HISS gives orthorhombic Cu3AgRu2 (Amm2, orthorhombic) (+3% uniaxial strain along [001], other dimensions held) a calculated Eg of 0.0 eV.

HSE predicts that monoclinic PbGe3SSe3 (Cm, monoclinic) (-1.5% uniaxial strain along [010]) has a calculated Eg of 0.7 eV.

HSE predicts that monoclinic Sn2SiSe3S (Cm, monoclinic) (Cm order with 56% unlike pairs) has a calculated Eg of 1.2 eV.

HSE predicts that rhombohedral Pb2TiLiO6 (R3, rhombohedral) (+1.5% uniaxial strain along [1-100]) has a calculated Eg of 0.0 eV.